Simulation summary

r²SCAN+rVV10 run on trigonal cobalt palladium telluride Co2PdTe6 (P-31m) finished: absorption of a small sphere in water (400 to 700 nm) = 16 μm²/μm³, absorption of a small sphere in water (700 to 1350 nm) = 5.2 μm²/μm³